Simulation summary

symmetric Σ7 (321)[-111] tilt grain boundary in NiAl (CsCl structure) decorated with Cu on Al sites, solute coverage of 3.26 nm⁻²; r²SCAN; smallest distance between an copper atom and any nickel atom: 2.42 Å; smallest distance between an copper atom and any aluminum atom: 2.49 Å; Bader charge of the Cu solute: -0.39 e; extra boundary-normal displacement of the grains compared with the clean boundary (positive = expansion): -0.10 Å